DFT results

We ran r2SCAN+rVV10 on zb-Al0.75Sc0.25N:Ca,Hf with Ca on 8.33% and Hf on 8.33% of cation sites (cell and ions relaxed to zero stress, single Al28Sc12Hf4Ca4N48 SQS cell) and found that its effective coordination number of Hf is 3.9, its mean bond length of Hf is 2.045 Å, its effective coordination number of N is 3.7 and its mean bond length of N is 1.969 Å. When zinc blende Al0.67Sc0.33N with Mg on 4.17% of the cation sites and Hf on 4.17% of the cation sites (stress-free, one quasi-random Al28Sc16Hf2Mg2N48 cell) is calculated with r2SCAN+rVV10, the effective coordination number of Hf is 4.0, the mean bond length of Hf is 2.042 Å, the effective coordination number of N is 3.8 and the mean bond length of N is 1.963 Å.